First-principles data

## Rh₆PdHg₃Ga₆ (P4/mmm)
r²SCAN results
crystallographic density D_x: 11.70 g/cm³
energy relative to competing phases: 65 meV/atom
E_coh: 3.97 eV/atom
DOS at the Fermi level: 0.28 per eV per atom

## CsLiZn10Al2 (I4/m)
r2SCAN+rVV10 results
crystallographic density D_x: 6.07 g/cm³
energy relative to competing phases: 25 meV/atom
E_coh: 1.96 eV/atom
DOS at the Fermi level: 0.24 per eV per atom

## CdGa₂SnN₄ (I-4)
r²SCAN results
crystallographic density D_x: 6.67 g/cm³
energy relative to competing phases: 111 meV/atom
E_coh: 3.86 eV/atom

## RhZnAl2 (Fm-3m)
r²SCAN results
crystallographic density D_x: 6.70 g/cm³
E_coh: 4.02 eV/atom
DOS at the Fermi level: 0.248 per eV per atom

## MgTi₄C₂N₃ (R-3m)
r²SCAN results
crystallographic density D_x: 4.75 g/cm³
energy relative to competing phases: 23 meV/atom
E_coh: 6.42 eV/atom
DOS at the Fermi level: 0.19 per eV per atom

## B₇C₂N₇ (Cm)
r²SCAN results
crystallographic density D_x: 2.21 g/cm³
energy relative to competing phases: 54 meV/atom
E_coh: 6.91 eV/atom

## Ti6Ni17Ge4Si3 (I4mm)
r²SCAN results
crystallographic density D_x: 7.68 g/cm³
energy relative to competing phases: 15 meV/atom
E_coh: 5.14 eV/atom
DOS at the Fermi level: 0.55 per eV per atom

## PdH2TeO6 (P1)
r2SCAN+rVV10 results
crystallographic density D_x: 5.25 g/cm³
energy relative to competing phases: 58 meV/atom
E_coh: 3.69 eV/atom

## K₂SnCl₄ (Cc)
r²SCAN results
crystallographic density D_x: 2.72 g/cm³
energy relative to competing phases: 2 meV/atom
E_coh: 3.24 eV/atom

## Y₂Sc₂O₄(OH)₂Se (Amm2)
vdW-DF-cx results
crystallographic density D_x: 4.28 g/cm³

## Ti₂Bi₂N (P-3m1)
r²SCAN results
crystallographic density D_x: 8.78 g/cm³
energy relative to competing phases: 57 meV/atom
E_coh: 4.58 eV/atom
DOS at the Fermi level: 0.48 per eV per atom

## CuGeSiP₃ (Cc)
r²SCAN results
crystallographic density D_x: 3.86 g/cm³
energy relative to competing phases: 0 meV/atom
E_coh: 3.97 eV/atom

## FeNi₂Te (Amm2)
r²SCAN results
crystallographic density D_x: 8.18 g/cm³
energy relative to competing phases: 83 meV/atom
E_coh: 4.14 eV/atom
DOS at the Fermi level: 0.55 per eV per atom

## Co₂Ni₃Te (P6₃/m)
r²SCAN results
crystallographic density D_x: 8.59 g/cm³
energy relative to competing phases: 96 meV/atom
E_coh: 4.27 eV/atom
DOS at the Fermi level: 0.77 per eV per atom

## LiGe₆(BF₄)N₆F₆ (P2₁)
vdW-DF-cx results
crystallographic density D_x: 3.61 g/cm³
energy relative to competing phases: 28 meV/atom

## Rb2Pt2In (Immm)
r2SCAN+rVV10 results
crystallographic density D_x: 8.08 g/cm³
energy relative to competing phases: 64 meV/atom
E_coh: 3.56 eV/atom
DOS at the Fermi level: 0.29 per eV per atom

## SnTa₂SeS₄ (P-1)
r2SCAN+rVV10 results
crystallographic density D_x: 6.58 g/cm³
energy relative to competing phases: 9 meV/atom
E_coh: 5.41 eV/atom
DOS at the Fermi level: 0.33 per eV per atom

## BaCaZnGa₂SnO₈ (Pc)
r²SCAN results
crystallographic density D_x: 5.12 g/cm³
energy relative to competing phases: 98 meV/atom
E_coh: 4.89 eV/atom

## In₂SnSe (I-42d)
r2SCAN+rVV10 results
crystallographic density D_x: 5.45 g/cm³
energy relative to competing phases: 54 meV/atom
E_coh: 3.15 eV/atom

## Ag₄F₃ (P-3m1)
r2SCAN+rVV10 results
crystallographic density D_x: 8.26 g/cm³
energy relative to competing phases: 6 meV/atom
E_coh: 3.23 eV/atom
DOS at the Fermi level: 0.08 per eV per atom

## CuMg₂₃Cd₇InO₃₂ (Cm)
r2SCANh results
crystallographic density D_x: 4.13 g/cm³

## Sr₃P₂H₄ (C2/m)
r2SCAN+rVV10 results
crystallographic density D_x: 3.13 g/cm³
E_coh: 3.28 eV/atom

## Mg₃Cd₂Be₅Te₁₀ (P1)
r2SCAN+rVV10 results
crystallographic density D_x: 4.87 g/cm³
energy relative to competing phases: 36 meV/atom
E_coh: 3.24 eV/atom

## LiSrAs (P63/mmc)
r2SCAN+rVV10 results
crystallographic density D_x: 4.00 g/cm³
energy relative to competing phases: -68 meV/atom
E_coh: 3.42 eV/atom

## GeOsS (Pmn21)
r2SCAN+rVV10 results
crystallographic density D_x: 10.26 g/cm³
energy relative to competing phases: -28 meV/atom
E_coh: 5.57 eV/atom

## HfZnAsN (Pmmn)
r²SCAN results
crystallographic density D_x: 7.96 g/cm³
E_coh: 4.93 eV/atom

## CdBe₃Se₄ (Pna2₁)
r2SCAN+rVV10 results
crystallographic density D_x: 4.89 g/cm³
E_coh: 3.83 eV/atom

## BaRu2Ge2 (I4/mmm)
r2SCANh results
crystallographic density D_x: 7.59 g/cm³
energy relative to competing phases: 29 meV/atom

## Ca₂Fe₂O₅ (R-3m)
r2SCAN+U results
crystallographic density D_x: 3.94 g/cm³
energy relative to competing phases: 78 meV/atom
measured: Ca2Fe2O5 (orthorhombic, Pnma): density 4026 kg/m³ (X-ray density)

## Mo₂P₂O₇ (C2/c)
r2SCAN+U results
crystallographic density D_x: 3.94 g/cm³
energy relative to competing phases: 148 meV/atom

## Fe5Pd3 (C2/m)
r²SCAN results
crystallographic density D_x: 9.33 g/cm³
energy relative to competing phases: 42 meV/atom
E_coh: 4.51 eV/atom
DOS at the Fermi level: 0.59 per eV per atom

## SiB₆ (R-3m)
r²SCAN results
crystallographic density D_x: 2.38 g/cm³
energy relative to competing phases: 72 meV/atom
E_coh: 5.93 eV/atom
DOS at the Fermi level: 0.22 per eV per atom
measured: SiB6 (Pnnm): density 2.43 g/cm³ (ceramic, sintered)